First-principles data

C12H20AuF6N4Sb (P-1), 197Au Mössbauer spectrum by r²SCAN+rVV10 → quadrupole splitting ΔE_Q of Au -6.50 mm/s, EFG V_zz (Au) -60.6 ×10²¹ V/m², EFG asymmetry parameter η at the Au site 0.26
film of Cu₂ZnGeTe₄(001) on InN(112̄0) by r²SCAN+rVV10 → interface dipole (ID) 0.12 eV
FeSe₂(010)/K₂PdCl₄(001) by r²SCAN+rVV10 with HSE06 band edges → barrier height for holes going from FeSe₂ to K₂PdCl₄ 0.35 eV, barrier height for electrons going from K₂PdCl₄ to FeSe₂ -1.14 eV
EuPuF₆ (europium plutonium fluoride) (Fm3̄m) by HSE06 → calculated band gap E_g 0.2 eV